r²SCAN gives intermetallic BaRh$_2$Sn$_2$ (space group No. 139) a σ$_{abs}$/V for a small spherical nanoparticle in water at λ = 400–700 nm of 20 μm²/μm³ and a σ$_{abs}$/V for a small spherical nanoparticle in water at λ = 700–1350 nm of 7.2 μm²/μm³.
r²SCAN gives Au2Al2Bi (space group I4/mmm) a σ$_{abs}$/V for a small spherical nanoparticle in water at λ = 400–700 nm of 11 μm²/μm³ and a σ$_{abs}$/V for a small spherical nanoparticle in water at λ = 700–1350 nm of 2.7 μm²/μm³.
r²SCAN gives intermetallic YNiZn$_4$ (space group No. 51) a σ$_{abs}$/V for a small spherical nanoparticle in water at λ = 400–700 nm of 16 μm²/μm³ and a σ$_{abs}$/V for a small spherical nanoparticle in water at λ = 700–1350 nm of 5.6 μm²/μm³.
r²SCAN predicts that YPdPt2Si2 (space group P-3m1) has a σ$_{abs}$/V for a small spherical nanoparticle in water at λ = 400–700 nm of 24 μm²/μm³ and a σ$_{abs}$/V for a small spherical nanoparticle in water at λ = 700–1350 nm of 3.4 μm²/μm³.